Simulation summary

Within r²SCAN molecular dynamics, one impact of a neutral 25 eV He atom on clean Si(100) (p(2×2), buckled dimers) (normal incidence, impact parameters 1.79 Å to top-layer Si and 0.84 Å to Si at depth 1.4 Å, slab at 0 K, depth measured from the topmost host atom, positive inward) (remark: one trajectory, not a mean) is found to have a kinetic energy carried by the projectile 453.6 fs into the trajectory of 0.35 eV.

Within r²SCAN molecular dynamics, one impact of a neutral 15 eV He atom on clean W(100) surface (incidence: normal, impact parameters: 1.45 Å and 1.70 Å (two first-layer W atoms), slab temperature: 0 K, depth origin: topmost host atom, positive downward) (remark: one trajectory, not a mean) is found to have a kinetic energy carried by the projectile 0.5 fs into the trajectory of 14.94 eV, a kinetic energy carried by the projectile 2.9 fs into the trajectory of 14.78 eV, a kinetic energy carried by the projectile 5.4 fs into the trajectory of 14.37 eV, a kinetic energy carried by the projectile 7.9 fs into the trajectory of 13.39 eV, a kinetic energy carried by the projectile 10.5 fs into the trajectory of 10.82 eV and a kinetic energy carried by the projectile 13.5 fs into the trajectory of 8.01 eV.

Within r²SCAN molecular dynamics, one impact of a neutral 4 eV Xe atom on clean Pt(111) surface (incident angle 45° (0° = normal), undeflected path 1.31 Å from one Pt and 1.61 Å from a second, both in the top layer, sample at 0 K, depths referenced to the topmost host atom, negative outward) (remark: one trajectory, not a mean) is found to have a kinetic energy carried by the projectile 161 fs into the trajectory of 2.07 eV, a kinetic energy carried by the projectile 173 fs into the trajectory of 2.03 eV, a kinetic energy carried by the projectile 245 fs into the trajectory of 2.68 eV, a kinetic energy carried by the projectile 305 fs into the trajectory of 2.76 eV, a kinetic energy carried by the projectile 335 fs into the trajectory of 2.73 eV and a kinetic energy carried by the projectile 407 fs into the trajectory of 2.67 eV.